Computed values

Within GGA-PBEsol, BeMg2Se2Te [No. 156] is found to have a hole mass (harmonic mean over directions) of 0.397 m_e, a shear modulus (Hill average) of 19.17 GPa, a Young's modulus (Hill average) of 51.09 GPa, an elastic constant C11 of 81.14 GPa and an elastic constant C12 of 35.26 GPa.
Within DFT-LDA, TiSiO4 (titanium orthosilicate) [No. 65] is found to have a hole mass (harmonic mean over directions) of 1.772 m_e.
CsMg3ZnPAs2 [No. 25] (-0.5% biaxial strain in the (010) plane) was studied in r2SCAN meta-GGA, where its hole mass (harmonic mean over directions) equals 0.457 m_e, its median energy of the optical transitions equals 4.429 eV, its energy relative to the unstrained cell equals 0.381 meV/atom and its mean in-plane stress, positive in tension equals -0.417 GPa.
Within r2SCAN+D3(BJ), SO3 [P21/c] (+2% uniaxial strain along [001]) is found to have a hole mass (harmonic mean over directions) of 3.853 m_e, an energy relative to the unstrained cell of -0.125 meV/atom and a uniaxial stress, positive in tension of 0.416 GPa.
Within TASK, NaHS (sodium hydrosulfide) [No. 26] (remark: doubtful) is found to have a hole mass (harmonic mean over directions) of 1.986 m_e.
InGa2Al3As6 [P3m1] (-1.6% uniaxial strain along [11-20]) was studied in r2SCAN+D3(BJ), where its hole mass (harmonic mean over directions) equals 0.271 m_e.
Within GAM, Pb4GaTaO8 [No. 65] (at 2 GPa) is found to have a hole mass (harmonic mean over directions) of 0.544 m_e.
C2H6Zn [No. 14] (at 2 GPa) was studied in r2SCAN+D3(BJ) (remark: doubtful), where its hole mass (harmonic mean over directions) equals 1.810 m_e.
scheelite SrWO4 [I41/a] (-1.5% uniaxial strain along [110]) was studied in r2SCAN meta-GGA, where its hole mass (harmonic mean over directions) equals 2.396 m_e, its energy relative to the unstrained cell equals 1.258 meV/atom and its uniaxial stress, positive in tension equals -1.655 GPa.
Within rVV10, Kr (krypton) [No. 225] (remark: doubtful) is found to have a hole mass (harmonic mean over directions) of 1.606 m_e.
ordered CaS0.8Se0.2 [No. 12] was studied in DFT-LDA, where its hole mass (harmonic mean over directions) equals 0.494 m_e.
Within GGA-PBEsol, GaSc2N3 [No. 38] (on the lattice of GaAl2N3) is found to have a hole mass (harmonic mean over directions) of 0.414 m_e.